First-principles data

compound	space group	system	functional	remark	result
trirutile-type NiTa₂O₆ (001)	-	9.0-Å-thick slab	GGA-PBEsol	-	maximum local spin moment 1.511 μB
TiCrIr₆	No. 123	-	GGA-PBEsol	-	length of lattice vector a 5.383 Å; lattice parameter c 3.798 Å
CsSrSbBr₆ (11-20)	No. 149	15.2-Å-thick slab	GGA-PBEsol	-	surface energy σ 0.12 J/m^2
Ge₂Te₃	-	Al_Ge center (4-fold site) in a sheet, dopant: Al, 3.57%	r²SCAN	-	vertical distance between the top and bottom atoms 3.820 Å; mean dopant–neighbour distance over the 4 closest atoms 2.561 Å; ΔA_atom/A_atom -0.066 %
Ti2Se3	R-3c	(10-11) surface, 10.3 Å film	r2SCAN+SOC	doubtful: it includes the strain energy of another functional's geometry	surface energy σ 0.80 J/m^2
ThPb₃	-	slab cut parallel to the (111) plane, ca. 11 Å thick, outermost lead exchanged for tin	GGA-PBEsol	-	density of states N(E) averaged over approximately EF ± 0.2 eV 0.848 states/eV per atom
Nb6CN5	P-6m2	-	MS-PBEl	-	density of states N(E) averaged over approximately EF ± 0.4 eV 0.293 states/eV per atom
Cd₃Zn₃TeS₃Se₂	No. 8	V_Cd (q = 0) center (next to 1 S and 3 Se), 36 atoms per supercell	r²SCAN	-	mean radial shift ⟨Δr⟩ of the defect's first neighbours (negative if inward) -0.154 Å; maximum host-atom displacement 0.236 Å
Sc₅Se₄	No. 87	V_Sc (q = 0) center (4-fold site), 27 atoms per supercell	r²SCAN	-	density of states N(E) averaged over approximately EF ± 0.4 eV 0.789 states/eV per atom
Sr₂ZnAl₃	No. 8	-	PET-OMat-S (machine-learned potential)	-	volume per atom 24.8 Å³/atom
MgLa2N2	I4/mmm	Cd substituting for Mg, 1 in 5	HSE	-	density of states N(E) averaged over approximately EF ± 0.4 eV 0.249 states/eV per atom
Ta₄Nb₄CN₃	No. 156	-	WC	-	density of states N(E) averaged over approximately EF ± 0.4 eV 0.405 states/eV per atom